Simulation summary

Calculations on Ga24RuB7N32 (space group P1) with HSE06 yield a computed bandgap energy of 2.42 eV.
Calculations on a (11-21) slab of 8H-ZnS with r2SCAN+rVV10 yield a specific surface energy of 0.78 J m-2.
Calculations on intermetallic WPd3 (space group Pmmm) with r2SCAN yield a formation energy from the elements of -0.02 eV per atom.
With HSE06 with spin-orbit coupling where it matters, at 300 K, we obtain for Bi6 O12 Te1 (space group R-3) a conduction-band DOS effective mass from HSE06 of 3.89 m₀.
With r2SCAN, we obtain for interstitial cobalt in titanium vanadium carbide (TiVC) (space group I-42d) a binding energy of an extra cobalt atom to the host lattice of -1.22 eV, a volume occupied by a single inserted Co atom of 7.4 Å³ and a change in total magnetization of the cell upon insertion of one Co atom of 0.00 μ_B.
With r2SCAN, we obtain for a neutral zinc monovacancy in intermetallic Ba2AuZn3 (space group Fmmm) (Zn-rich conditions) a defect formation enthalpy ΔHf of 0.53 eV.
Calculations on the (121) surface of Zr2Cr4Si5 (space group Ibam) with r2SCAN yield a WF of 3.68 eV.
Calculations on a (0001) slab of indium niobium oxide (InNbO3) (space group R-3) with the study of adsorption in HSE06+D4 (starting from r2SCAN's structures) yield a HSE06-D4 adsorption energy of CO of -0.10 eV.
With r2SCAN, we obtain for PbFCl-type LaSF a magnetic moment of 0.00 μB/atom.
Calculations on titanium tin oxide (Ti3Sn7O20) (space group Cmmm) with the study of doping limits (r2SCAN, against HSE06's band edges) yield an n-type doping limit (E_CBM − EF) of -0.43 eV and a p-type dopability limit above the valence band edge of 1.01 eV.
With r2SCAN, we obtain for yttrium platinum phosphide (YPt3P) (space group P4mm) a bulk modulus B0 of 184 GPa.
Calculations on a (112) slab of Ag15 Al16 Li1 S24 Se8 (space group P1) with r2SCAN yield a specific surface energy of 0.53 J m-2.
With r2SCAN+DMFT at 600 K with J = 1.05 eV and a fixed double counting, paramagnetic, we obtain for intermetallic Th6MnTl2 (space group P-62m) (j: 1.05, double counting: fixed, kelvin: 600) a DMFT-calculated electronic gap of the paramagnet of 0.0 eV, a largest dynamically screened local magnetic moment along a single axis in the paramagnetic phase (DMFT) of 1.62 μ_B and a maximum DMFT instantaneous local moment √⟨m_z²⟩ of 2.67 μ_B.
With r2SCAN, we obtain for intermetallic Pu2In3Bi3 (space group Pmmm) a mass density of 10.94 g cm⁻³, a formation energy with respect to competing phases of 12 meV per atom, a crystal binding energy relative to isolated atoms of 3.00 eV per atom and a DOS at EF of 0.64 per eV per atom.
With G₀W₀@r2SCAN (with r2SCAN's spin-orbit coupling added), we obtain for orthorhombic MgGeN2 (space group Pna21) a computed minimum direct band gap (G0W0+SOC) of 4.60 eV and a computed minimum direct gap minus fundamental gap from G0W0 with spin-orbit coupling of 0.00 eV.
Calculations on tantalum cobalt boride (Ta2CoB2) (space group Immm) with r2SCAN yield a mass density of 13.43 g cm⁻³, a formation energy with respect to competing phases of 29 meV per atom, a crystal binding energy relative to isolated atoms of 7.30 eV per atom and a DOS at EF of 0.38 per eV per atom.